| crystal | symmetry | system | functional | remark | step line energy normalised by that of a step running along [011] | formation energy per unit step length extrapolated to the non-interacting step limit from terrace widths between 5.2 and 12.1 Å [meV/Å] |
|---|---|---|---|---|---|---|
| Ni | Fm-3m | step along [010] on the (100) surface, unreconstructed, one layer high | r2SCAN+rVV10 on rescaled PBEsol geometries | this method missed its lab check | 1.49 | 109.0 |